Calculated properties

Formula & Symmetry & System & Theory & Result \\
\hline
orthorhombic CaNi$_{2}$P$_{4}$ & No. 70 & (010) surface, 11.5 Å film & DFT-PBEsol & DOS near E$_{F}$ (about ±0.2 eV) 0.420 states/eV per atom \\
orthorhombic B$_{4}$Fe & - & (010) surface, 5.3 Å film & DFT-PBEsol & net spin moment 0.09 μB per atom \\